Computed values

With HSE06, we obtain for interstitial H in RbBS3 (P21/c) a transition level above valence band (+1/-1) of 1.27 eV and a transition level below conduction band (+1/-1) of 2.21 eV.

With r2SCAN+rVV10 with HSE06 band edges, we obtain for interstitial S in Janus SnSeS (P3m1) (remark: further charges may be stable) a transition level above valence band (+2/0) of 0.57 eV and a transition level below conduction band (+2/0) of 1.05 eV.

Calculations on Al vacancy in MgInAlTe4 (I-4) with HSE06 yield a transition level above valence band (0/-1) of 0.96 eV, a transition level below conduction band (0/-1) of 1.23 eV, a transition level above valence band (-1/-2) of 1.26 eV, a transition level below conduction band (-1/-2) of 0.92 eV, a transition level above valence band (-2/-3) of 1.70 eV and a transition level below conduction band (-2/-3) of 0.48 eV.

With HSE06, we obtain for the Sb_Sn defect in cubic magnesium stannide a transition level above valence band (+1/0) of 0.20 eV and a transition level below conduction band (+1/0) of 0.00 eV.

With r2SCAN with HSE06 band edges, we obtain for the Te_Sb defect in Li3HoSb2 (P-3m1) (remark: 4f levels left out) a transition level above valence band (+1/0) of 0.13 eV and a transition level below conduction band (+1/0) of 0.01 eV.

With r²SCAN, we obtain for O on C's site next to interstitial H in 3C-SiC (F-43m) a transition level above valence band (+3/+1) of -0.01 eV.

With HSE06, we obtain for Al on Ge's site in TiGeO4 (P21/c) a transition level above valence band (+1/-1) of 0.32 eV and a transition level below conduction band (+1/-1) of 2.90 eV.

With r2SCAN with HSE06 band edges, we obtain for the Ga_Zn defect in ZnGa2SiAs4 (I-42m) a transition level above valence band (+1/0) of 1.67 eV and a transition level below conduction band (+1/0) of 0.01 eV.

Calculations on the V_Te defect in BiSbTe3 (R3m) (Wyckoff site 3a, x = 0, y = 0, z = 0.82) with r2SCAN+rVV10 with HSE06 band edges (remark: further charges may be stable) yield a transition level above valence band (+2/0) of 0.42 eV and a transition level below conduction band (+2/0) of 0.22 eV.

With r2SCAN+rVV10 with HSE06 band edges, we obtain for the V_Rb defect in rock-salt rubidium hydride (remark: further charges may be stable) a transition level above valence band (+1/-1) of 1.92 eV and a transition level below conduction band (+1/-1) of 1.98 eV.

Calculations on the P_Si defect in BeAl2SiN4 (I-42m) with r2SCAN with HSE06 band edges yield a transition level above valence band (+1/0) of 4.62 eV and a transition level below conduction band (+1/0) of 0.07 eV.

Calculations on Sb on Sn's site in Ti2SnO6 (P-31m) with r2SCAN with HSE06 band edges yield a transition level above valence band (+1/-1) of 3.03 eV and a transition level below conduction band (+1/-1) of 0.44 eV.